Computed values

Measurements on Cu (Fm-3m) find a C44 of 75 GPa (from elastic measurements), a Poisson's ratio of 0.36 (commercially pure), a longitudinal speed of sound of 4.6 km/s (plate (bulk) velocity), a transverse speed of sound of 2325 m/s, or 2.325 km/s (298 K, annealed) and a Debye temperature of 315 K (fcc, 298 K).
Q: What does PBE give for Cu (Fm-3m)?
A: The elastic stiffness coefficient c44 is 78.97 GPa, the ν (Hill average) is 0.340, the longitudinal sound velocity vl (polycrystalline) is 4.882 km/s, the transverse sound velocity vt of the polycrystalline aggregate is 2.404 km/s and the θD from the mean sound velocity is 350.9 K.

Task: estimate the MACE-MPA-0 (machine-learned potential) result for FeGa₂ (P4/mmm).
Answer: elastic stiffness coefficient c44 41.70 GPa, ν (Hill average) 0.298, longitudinal sound velocity vl (polycrystalline) 4.500 km/s, transverse sound velocity vt of the polycrystalline aggregate 2.411 km/s and θD from the mean sound velocity 326.7 K

Task: estimate the PET-OMAD-S (machine-learned potential) result for TaNb₄CN₄ (P3m1).
Answer: elastic stiffness coefficient c44 164.5 GPa

Task: estimate the EAM (force field) result for FePd₉ (P6̄m2).
Answer: elastic stiffness coefficient c44 36.95 GPa